First-principles data

r2SCAN gives the Mg-Pd-Ag-Au compound Mg$_2$Pd$_5$Ag$_3$Au$_2$ (Cm, monoclinic) (pressure: 7.5 GPa) a maximum distance from Au to its first-shell neighbors of 2.814 Å and a change in cell volume of -4.815 %.
r2SCAN predicts that the Y-Au-Zn compound YAu$_2$Zn$_5$ (Immm, orthorhombic) (+1.5% (001) biaxial strain) has a maximum distance from Au to its first-shell neighbors of 2.702 Å and a lattice strain Δd/d$_0$ of the (001) planes of -1.543 %.